Formula; Space group; Case; Theory; Remark; Calculated smallest direct gap [eV]
cubic CsBH4; F-43m; (001) slab, film 7.2 angstroms in thickness; evGW0@r²SCAN; doubtful; 9.439
monoclinic In3GaPAs3; Cm; -; HSE06; -; 0.613
monoclinic Pd3Zn2O8; C2/m; (100) slab, film 9.4 angstroms in thickness; HISS; -; 4.032
CdO; -; (101) film, thickness ~10 Å, Zn replacing the outermost Cd atoms; HSE06; -; 2.216
Ca4GeS5; -; (100) film, ~9 Å thick, indexed on the ordered crystal's axes, outermost Ca replaced by Zn; AM05; -; 2.530
monoclinic In5GaTeSe5; Cm; sheet, 2-layer slab; HSE06+D3; -; 1.772
monoclinic Sr2SiF8; C2/m; (001) slab, film 13.1 angstroms in thickness; WC; -; 5.592
trigonal BaIrAlO6; P312; (11-20) slab, film 10.1 angstroms in thickness; HSE06; -; 1.108
rhombohedral In5N3P2; R3m; (11-20) slab, film 3.7 angstroms in thickness; LDA; -; 1.372
Rb2ZrBr6; -; (111) film, ~12 Å thick, indexed on the ordered crystal's axes, outermost Rb replaced by K; HISS; -; 4.482
CdSnAsSb; Cc; (010) surface, 17.9 Å film; HSEsol; -; 0.780
rhombohedral In2Ga2BAs5; R3m; (11-20) slab, film 8.0 angstroms in thickness; r²SCAN+D3(BJ); -; 1.250